r²SCAN run on CaRhCu (Pnma, No. 62) finished: spin polarisation of the current, negative for the minority spin = 0.00 %, lowest plasma frequency of any direction = 1.92 eV, highest plasma frequency of any direction = 2.17 eV, resistivity times mean free path = 30.4 10⁻¹⁶ Ω m², resistivity times mean free path, along the best axis = 25.2 10⁻¹⁶ Ω m², resistivity times mean free path, along the worst axis = 35.1 10⁻¹⁶ Ω m²
r²SCAN+rVV10 run on MgAu2 (Cmcm, No. 63) finished: spin polarisation of the current, negative for the minority spin = 0.00 %, root-mean-square Fermi velocity = 11.47 10⁵ m/s, lowest plasma frequency of any direction = 6.57 eV, resistivity times mean free path = 12.1 10⁻¹⁶ Ω m², resistivity times mean free path, along the best axis = 11.1 10⁻¹⁶ Ω m², resistivity times mean free path, along the worst axis = 13.1 10⁻¹⁶ Ω m²
r²SCAN run on Mg2PtSi (P63/mmc) finished: spin polarisation of the current, negative for the minority spin = 0.00 %, lowest plasma frequency of any direction = 2.55 eV, highest plasma frequency of any direction = 5.43 eV, resistivity times mean free path = 20.1 10⁻¹⁶ Ω m², resistivity times mean free path, along the best axis = 15.2 10⁻¹⁶ Ω m², resistivity times mean free path, along the worst axis = 55.1 10⁻¹⁶ Ω m²
r²SCAN run on KPtPb4 (Immm, No. 71) finished: spin polarisation of the current, negative for the minority spin = 0.00 %, lowest plasma frequency of any direction = 0.50 eV, highest plasma frequency of any direction = 4.23 eV, resistivity times mean free path = 45.0 10⁻¹⁶ Ω m², resistivity times mean free path, along the best axis = 16.4 10⁻¹⁶ Ω m², resistivity times mean free path, along the worst axis = 945.3 10⁻¹⁶ Ω m²
r²SCAN run on Ti4N (Cmmm) finished: spin polarisation of the current, negative for the minority spin = 0.00 %, lowest plasma frequency of any direction = 2.21 eV, highest plasma frequency of any direction = 3.45 eV, resistivity times mean free path = 19.8 10⁻¹⁶ Ω m², resistivity times mean free path, along the best axis = 12.4 10⁻¹⁶ Ω m², resistivity times mean free path, along the worst axis = 29.7 10⁻¹⁶ Ω m²
r²SCAN run on Ca3Bi2O7 (Cmc2_1, No. 36) finished: spin polarisation of the current, negative for the minority spin = 0.00 %, lowest plasma frequency of any direction = 0.11 eV, highest plasma frequency of any direction = 2.94 eV, resistivity times mean free path = 41.2 10⁻¹⁶ Ω m², resistivity times mean free path, along the best axis = 20.8 10⁻¹⁶ Ω m², root-mean-square Fermi velocity = 3.37 10⁵ m/s
r²SCAN run on VMo4Si3 (I4/mcm) finished: spin polarisation of the current, negative for the minority spin = 0.00 %, lowest plasma frequency of any direction = 2.97 eV, highest plasma frequency of any direction = 3.14 eV, resistivity times mean free path = 17.8 10⁻¹⁶ Ω m², resistivity times mean free path, along the best axis = 17.5 10⁻¹⁶ Ω m², resistivity times mean free path, along the worst axis = 18.6 10⁻¹⁶ Ω m²
r²SCAN+rVV10 run on TaMoTe4 (Pmn2_1, No. 31) finished: spin polarisation of the current, negative for the minority spin = 0.00 %, root-mean-square Fermi velocity = 3.71 10⁵ m/s, lowest plasma frequency of any direction = 1.28 eV, resistivity times mean free path = 37.6 10⁻¹⁶ Ω m², resistivity times mean free path, along the best axis = 21.1 10⁻¹⁶ Ω m², resistivity times mean free path, along the worst axis = 101.1 10⁻¹⁶ Ω m²
r²SCAN run on rock-salt YS (Fm-3m) finished: spin polarisation of the current, negative for the minority spin = 0.00 %, lowest plasma frequency of any direction = 6.93 eV, highest plasma frequency of any direction = 6.93 eV, resistivity times mean free path = 10.0 10⁻¹⁶ Ω m², resistivity times mean free path, along the best axis = 10.0 10⁻¹⁶ Ω m², resistivity times mean free path, along the worst axis = 10.0 10⁻¹⁶ Ω m²
r²SCAN run on Sr2Zn3Ge (Cm, No. 8) finished: spin polarisation of the current, negative for the minority spin = 0.00 %, lowest plasma frequency of any direction = 2.71 eV, highest plasma frequency of any direction = 3.93 eV, resistivity times mean free path = 23.0 10⁻¹⁶ Ω m², resistivity times mean free path, along the best axis = 18.4 10⁻¹⁶ Ω m², resistivity times mean free path, along the worst axis = 33.7 10⁻¹⁶ Ω m²
r²SCAN run on SrAu5Zn (I-4m2) finished: spin polarisation of the current, negative for the minority spin = 0.00 %, lowest plasma frequency of any direction = 4.18 eV, highest plasma frequency of any direction = 5.04 eV, resistivity times mean free path = 17.0 10⁻¹⁶ Ω m², resistivity times mean free path, along the best axis = 15.8 10⁻¹⁶ Ω m², resistivity times mean free path, along the worst axis = 20.3 10⁻¹⁶ Ω m²
r²SCAN run on MgW3N4 (Pm-3m, No. 221) finished: spin polarisation of the current, negative for the minority spin = 0.00 %, lowest plasma frequency of any direction = 6.51 eV, highest plasma frequency of any direction = 6.51 eV, resistivity times mean free path = 7.8 10⁻¹⁶ Ω m², resistivity times mean free path, along the best axis = 7.8 10⁻¹⁶ Ω m², resistivity times mean free path, along the worst axis = 7.8 10⁻¹⁶ Ω m²